{"compound": "TiAsCl", "system": "sheet", "method": "RPBE", "remark": "doubtful", "EA [eV]": 4.25}
{"compound": "MgAgN (magnesium silver nitride)", "space_group": "Pnma", "method": "vdW-DF-C09", "D(E) averaged from about 0.4 eV below to about 0.4 eV above EF [states/eV per atom]": 0.161}
{"compound": "ordered Si0.5Ge2.5N4", "space_group": "Pm", "method": "DFT-PBE", "static dielectric constant κ": 9.9}
{"compound": "TaSiC2", "system": "(11-20) film, slab thickness of about 10 Å, indexed in the ordered cell, Ta atoms nearest the surface replaced with Zr", "method": "r2SCAN+SOC", "D(E) averaged from about 0.2 eV below to about 0.2 eV above EF [states/eV per atom]": 0.281}